First-principles data

r2SCAN run on RuAl in contact with AlP (001) finished: interface energy per unit area = 1.16 J/m²
r2SCAN run on TiSi on Si(111), with segregated O finished: interface energy per unit area = 0.36 J/m²
r2SCAN run on Rh in contact with GaAs (100) finished: interface energy per unit area = 0.18 J/m²
r2SCAN run on La₅Si₃ in contact with Si (100), with interfacial O finished: interface energy per unit area = -1.01 J/m²
r2SCAN run on TiAl₂ in contact with CdZnTe₂ (001) finished: interface energy per unit area = 1.00 J/m²
r2SCAN run on NiAs2 on Si(111) finished: interface energy per unit area = 0.79 J/m²
r2SCAN run on Zr₃Co in contact with AlN (0001) finished: interface energy per unit area = 1.40 J/m²
r2SCAN run on AuGa in contact with Si (100) finished: interface energy per unit area = 0.72 J/m²